Ca₂SnS₄ (calcium tin sulfide) (Pbam, No. 55) by r2SCAN+rVV10 => density 3.44 g/cm^3, signed distance to the hull of all other phases (positive above) 17 meV per atom, energy of cohesion 4.50 eV atom⁻¹ [expt.: Ca2SnS4 (orthorhombic, Pnma): density 2.9256 g/cm³ (calculated from X-ray cell)]
Tm₂V₂O₇ pyrochlore, bands: r2scan, kelvin: 600 by r2SCAN+DMFT on the frontier bands at 600 K (remark: 4f moments left out) => instantaneous local moment √⟨m_z²⟩ from DMFT for the frontier bands 1 μB
intermetallic Mg₁₄Rh₆IrCu₂₁(111) slab (P1, No. 1) by r2SCAN (remark: on the IrCu20 side of (111), next to Ir) => dissociation barrier of adsorbed CH₄ (r2SCAN) 0.56 eV, DFT-r2SCAN reaction barrier for CH₄ dissociation starting from the free molecule and clean surface 0.48 eV, TS energy for CH₄ bond scission calculated with the r2SCAN meta-GGA 0.48 eV
Ta₂WB₂C₂ (P6̄m2, No. 187) by r2SCAN => density 13.83 g/cm^3, energy of cohesion 7.91 eV atom⁻¹, total density of states (TDOS) at E_F 0.085 per eV per atom
Cu10Al11SiO23F (Pm) by r2SCAN+U+rVV10 => volume 9.8 Å^3/atom
K₂WO₄ (potassium tungsten oxide) (C2/m, No. 12) by r2SCAN => density 4.24 g/cm^3, signed distance to the hull of all other phases (positive above) -105 meV per atom, energy of cohesion 5.38 eV atom⁻¹ [expt.: density 4.208 g/cm³ (monoclinic)]
BaTh₂W₆Si₆C₃ (P4/mmm, No. 123) by r2SCAN => net magnetic moment μ 0.00 μB per atom
AgF (silver fluoride) (Cmcm, No. 63) by rev-vdW-DF2 => density 6.86 g/cm^3, signed distance to the hull of all other phases (positive above) 58 meV per atom [expt.: AgF (Fm-3m): density 7.076 g/cm³ (293 K)]
ThSiS₄ (I4̄2d, No. 122) by r2SCAN => density 4.47 g/cm^3, signed distance to the hull of all other phases (positive above) 36 meV per atom, energy of cohesion 5.24 eV atom⁻¹
SnAs₂ (tin arsenide) (Pnnm, No. 58) by r2SCAN => rigidity modulus 23 GPa, Young modulus 61 GPa
Ba₂Sr(O₂)₃ (C2/m, No. 12) by r2SCAN => theoretical VBM–CBM gap 2.83 eV
Sr₂IrTaO₆ (strontium iridium tantalum oxide) (P2₁/c, No. 14) by r2SCAN => theoretical VBM–CBM gap 1.93 eV
Ni3In2Sn (P6/mmm), (0001) surface, sites: 1 by RPA, on RPBE's structures => RPA adsorption energy of H -0.65 eV, RPA adsorption energy of Cl -1.02 eV, hydrogen adsorption energy minus chlorine adsorption energy within the random-phase approximation (RPA) 0.37 eV
CaAgMo₂O₈ (calcium silver molybdenum oxide) (P2₁, No. 4) by r2SCAN+U => net magnetic moment μ 0.00 μB per atom
ZnGa₃ON₃ (P1, No. 1) by the study of doping limits (r2SCAN, against HSE06's band edges) => depth of the n-type pinning level below the bottom of the conduction band 0.12 eV, p-type Fermi level limit above E_v 2.17 eV
intermetallic ScFeCo(001) slab (Imma, No. 74) by r2SCAN => surface energy per unit area 2.22 J/m^2
AlN (aluminum nitride) (F4̄3m, No. 216) by G0W0 with the Bethe-Salpeter equation (from r2SCAN) (remark: estimated for the indirect exciton, with the direct one at 6.08 eV) => theoretical E_g^opt (G0W0+BSE) 5.13 eV [expt.: band gap 5.34 eV (zincblende)]
K₂MgSiS₄ (I4̄2m, No. 121) by HSE06 => theoretical VBM–CBM gap 4.89 eV
Y4PoTe5 (Pmc21) by r2SCAN+rVV10 => E_form -1.60 eV atom⁻¹
LaRuGe (lanthanum ruthenium germanide) (P2₁/c, No. 14) by r2SCAN => volume 21.7 Å^3/atom
Sr₉Lu₃ScGa₂O₁₈(112̄0) slab (P3̄c1, No. 165) by r2SCAN => surface energy per unit area 1.01 J/m^2
PtSn₄Te₂ (platinum tin telluride) (P3̄m1, No. 164) by r2SCAN => density 7.77 g/cm^3, signed distance to the hull of all other phases (positive above) 144 meV per atom, energy of cohesion 3.52 eV atom⁻¹, total density of states (TDOS) at E_F 0.52 per eV per atom
Zn₁₁PdTe₈Se₄ (P1, No. 1) by r2SCAN+rVV10 => E_form -0.54 eV atom⁻¹
Ca₇PtTa₁₆O₄₈ (calcium platinum tantalum oxide) (I4/mmm, No. 139) by r2SCANh => net magnetic moment μ 0.00 μB per atom
Sr2CuPaO6 (P21/c) by r2SCAN => density 6.88 g/cm^3, signed distance to the hull of all other phases (positive above) 73 meV per atom, energy of cohesion 5.86 eV atom⁻¹
Ti₂Ga₅Ge (titanium gallium germanide) (P4̄m2, No. 115) by r2SCAN => K_0 113 GPa
RbCuS4 (C2/c) by r2SCAN => E_form -0.51 eV atom⁻¹
VReSi4 (P21/m) by r2SCAN => density 7.24 g/cm^3, signed distance to the hull of all other phases (positive above) 25 meV per atom, energy of cohesion 5.56 eV atom⁻¹, total density of states (TDOS) at E_F 0.14 per eV per atom
Zr₅CTe₃ (Pnma, No. 62) by PBEsol => volume 26.1 Å^3/atom
CsPd₂Rh₂O₈ (cesium palladium rhodium oxide) (P4₂/m, No. 84) by r2SCAN => volume 12.4 Å^3/atom
Sn₆SiO₈ (P6₃mc, No. 186) by HSE06 => theoretical minimum direct band gap 2.54 eV
ordered AlSb₀.₂₅As₀.₇₅ (P4̄3m, No. 215), neutral vacancy on the Al sublattice (VAl), Al-rich conditions by r2SCAN+rVV10 => formation energy E_f 3.83 eV